Calculated properties

crystal, symmetry, system, method, remark, result
Pt6SiGe3, C2/m, +0.8% uniaxial strain along [100], GGA-PBEsol, without LO-TO splitting, maximum zone-center phonon frequency (no LO-TO splitting) 278 cm-1
tetragonal LiBaN, "P4_2/mmc, #131", with the lattice vectors of LiSrN, HSE03, -, theoretical band gap 0.00 eV